DFT results

## InGaZnO4 (amorphous, quench rate = 270 K/ps), O atom (bonded to 1 In, 1 Ga and 1 Zn; 3.28 Å from the defect) at an O vacancy holding two H (charge 0; as two H on metals; the missing O was bonded to 3 Zn; nearest metals Zn at 1.6 Å, Zn at 2.1 Å, Zn at 2.3 Å, Zn at 3.1 Å and In at 3.7 Å)
LAK on r2SCAN geometries results
remark: such values missed their lab check; a learned potential made the glass
quadrupole coupling C_Q of ¹⁷O: 4.73 MHz